Calculated properties

compound  symmetry  method  result
CoRu<sub>3</sub>Ga<sub>4</sub>  P4/mmm  PBEsol+DMFT at 600 K with a fixed double counting  magnetic-ion contribution to the states at the poorer edge of the DMFT gap (0 if there is no gap or a wide band sets it) 0.00 %
Co<sub>3</sub>RhIrPt  R3  r²SCAN  formation energy from the elements -0.02 eV atom⁻¹
MnP-type platinum monogermanide  Pnma  r²SCAN  K<sub>0</sub> 160 GPa
delafossite LaCuO2  R-3m  HSE06  computed direct band gap 3.94 eV